Simulation summary

- CsBH4 (F-43m), (001) surface, 10.8 Å film: DFT-r2SCAN ionisation energy 6.71 eV
- monoclinic In2ZrF6(010) surface (C2/m, monoclinic), 3.9 Å slab: HSE12s ionisation energy 7.54 eV